Simulation summary

1. Rb₂PtTe₂ (space group Immm), CB electrons: r2SCAN with spin–orbit coupling (remark: The undoped crystal's own electrons and holes change the coefficient by 10 μV/K or more up to 10¹⁸ per cm³ at 900 K, and the second set's often at heavier doping and lower temperature too. Those values hang on the gap, and on giving electrons and holes the same relaxation time. r2SCAN usually makes a gap too narrow. HSE06 gives these bands a gap of 1.57 eV) Seebeck coefficient at 900 K (doping 1e+18 per cm³) -597 μV/K, Seebeck coefficient at 900 K (doping 1e+19 per cm³) -493 μV/K, Seebeck coefficient at 900 K (doping 1e+20 per cm³) -297 μV/K, Seebeck coefficient at 900 K (doping 1e+21 per cm³) -108 μV/K
2. GaOF (space group P4₁2₁2), CB electrons: r2SCAN with spin–orbit coupling Seebeck coefficient at 300 K (doping 1e+18 per cm³) -366 μV/K, Seebeck coefficient at 300 K (doping 1e+19 per cm³) -179 μV/K, Seebeck coefficient at 300 K (doping 1e+20 per cm³) -52 μV/K
3. Ni₂Mo₃O₈ (space group P6₃mc): r2SCAN+U energy of formation -1.7 eV/atom
4. V₃OF₅ (space group C2/m), 300 K: r2SCAN+U frequency below which heat is carried in 100 nm grains (50%) 105 cm-1, frequency below which heat is carried in 100 nm grains (90%) 226 cm-1
5. CaIn2TiO6 (space group R3), at 600 K: r2SCAN lattice thermal conductivity 3.7 W/(m K), isotopically pure lattice thermal conductivity 3.7 W/(m K), lattice thermal conductivity in 100 nm grains 2.7 W/(m K), lattice thermal diffusivity 1.2 mm²/s, isochoric heat capacity 3.12 MJ/(m³ K), heat capacity weighted anharmonic linewidth percent of frequency 5.5
6. DyCuSn (space group P6₃/mmc), p-type conduction: r2SCAN with spin–orbit coupling (remark: The undoped crystal's own electrons and holes change the coefficient by 10 μV/K or more up to 10²¹ per cm³ at 300 K, up to 10²¹ at 600 K and up to 10²¹ at 900 K, and the second set's often at heavier doping and lower temperature too. Those values, of which some even have their sign reversed, hang on the overlap, and on giving electrons and holes the same relaxation time. r2SCAN can close a real gap. In the DFT code and without spin-orbit coupling, HSE06 gives these bands no gap) Seebeck coefficient at 900 K (doping 1e+18 per cm³) -11 μV/K, Seebeck coefficient at 900 K (doping 1e+19 per cm³) -11 μV/K, Seebeck coefficient at 900 K (doping 1e+20 per cm³) -10 μV/K, Seebeck coefficient at 900 K (doping 1e+21 per cm³) -7 μV/K
7. Lu₃Y₅O₁₂ (space group P1): r2SCAN (remark: signs depend on the cell's orientation) piezoelectric strain coefficient (d31) 0.0 pC/N, piezoelectric strain coefficient (d32) 0.0 pC/N, piezoelectric strain coefficient (d33) -0.1 pC/N, piezoelectric strain coefficient (d34) 0.1 pC/N, piezoelectric strain coefficient (d35) 0.1 pC/N, piezoelectric strain coefficient (d36) -0.1 pC/N
8. Y6NiSi2S14 (space group P3), at 600 K: r2SCAN lattice thermal conductivity (a) 1.0 W/(m K), lattice thermal conductivity (b) 1.0 W/(m K), lattice thermal conductivity (c) 1.1 W/(m K)
9. PdSeO3 (space group P21/m): r2SCAN with spin–orbit coupling (remark: The undoped crystal's own electrons and holes change the coefficient by 10 μV/K or more up to 10¹⁸ per cm³ at 900 K, and the second set's often at heavier doping and lower temperature too. Those values hang on the gap, and on giving electrons and holes the same relaxation time. r2SCAN usually makes a gap too narrow. HSE06 gives these bands a gap of 2.80 eV) undoped conductivity over relaxation time (best conducting, 900 K) 0.0041 ×10¹⁸ per Ω m s, undoped conductivity over relaxation time (second, 900 K) 0.0038 ×10¹⁸ per Ω m s, undoped conductivity over relaxation time (third, 900 K) 0.0014 ×10¹⁸ per Ω m s
10. PdSiSe₃ (space group C2/m), 600 K: r2SCAN+rVV10 lattice thermal conductivity within one 100 nm grain (a) 0.39 W/(m K), lattice thermal conductivity within one 100 nm grain (b) 8.4 W/(m K), lattice thermal conductivity within one 100 nm grain (c) 0.48 W/(m K)
11. Zn₄B₂S₆O₂₅ (space group P3̄): r2SCAN mean on site force constant (Zn) 133 N/m, mean on site force constant (B) 490 N/m, mean on site force constant (S) 1260 N/m, mean on site force constant (O) 398 N/m
12. aluminum monoxycarbide (space group R3̄m): HSE06 electronic permittivity 5.27, refractive index 2.30, birefringence 0.129, reflectance below the gap 0.155, electronic polarisability 5.56 Å³ per formula unit; vs measured: Al2CO (hexagonal, P63mc): refractive index = 2.16 (at 589 nm, along c)
13. CoInGa2O6 (space group C2/c): r2SCAN+U and HSE06 electronic permittivity 4.42, ionic permittivity 7.91, refractive index 2.10, birefringence 0.243, reflectance below the gap 0.126, electronic polarisability 14.7 Å³ per formula unit
14. LaCoIrO₆ (space group P312), 600 K: r2SCAN+U frequency below which heat is carried (50%) 68 cm-1, frequency below which heat is carried (90%) 270 cm-1
15. Y₆MnSn₂S₁₄ (space group P3), 300 K: r2SCAN lattice thermal conductivity 1.2 W/(m K), isotopically pure lattice thermal conductivity 1.2 W/(m K), lattice thermal conductivity in 100 nm grains 0.96 W/(m K), lattice thermal diffusivity 0.69 mm²/s, isochoric heat capacity 1.72 MJ/(m³ K), heat capacity weighted anharmonic linewidth percent of frequency 2.3
16. ZnPtF₆ (space group R3̄), 600 K: r2SCAN frequency below which heat is carried (50%) 58 cm-1, frequency below which heat is carried (90%) 141 cm-1